Q: What does HSE06 give for Mg3Ga4S9 (space group P-3m1)?
A: The calculated direct gap E_g^dir is 2.27 eV.

Q: What does HSE06 give for Sn3W8Se19 (space group P3)?
A: The calculated direct gap E_g^dir is 1.73 eV.